Calculated properties

formula; space group; system; method; result; experimental value
Mo3B2S9; P-62m; -; r2SCAN+rVV10; "G 31 GPa; E-modulus 76 GPa"; -
La-Al compound LaAl2; I4_1/amd; -; r2SCAN; bulk elastic modulus 65 GPa; LaAl2 (Fd-3m): bulk modulus 69 GPa
Mg4As2Te; Fd-3m; -; r2SCAN; "calculated density 3.38 g/cm^3; decomposition energy ΔEd (compound minus competing phases) 24 meV per atom; cohesive energy (E_coh) 2.97 eV/atom"; -
Ca14Ti13H2O39; Pm; -; r2SCAN+U; "G 85 GPa; E-modulus 216 GPa"; -
GaGe2Si15Te2; C2/m; -; r2SCAN+D4; magnetic moment 0.00 μB per atom; -
andalusite (Al2SiO5); -; (110) facet; r2SCAN; surface energy σ 0.82 J/m^2; -
spinel Y2CdSe4; Fd-3m; -; r2SCAN+rVV10; cell volume per atom 28.5 A^3/atom; -
Mg9W12(OH)2S24Br16; P3; -; HSE06; calculated Eg 2.06 eV; -
Cu-Au-Be-Zn compound Cu2AuBeZn; I4mm; -; r2SCAN; E_form -0.10 eV/atom; -
zirconium chloride (ZrCl4); P2_12_12; -; the RPA on two polymorphs (on r2SCAN's orbitals); RPA energy relative to the other polymorph 43 meV per atom; -
iridium aluminum silicide (IrAlSi); Cmce; -; r2SCAN; cell volume per atom 14.9 A^3/atom; -
cobalt nickel gallium germanide (CoNi3GaGe3); Pm; -; r2SCAN; calculated Eg 0.00 eV; -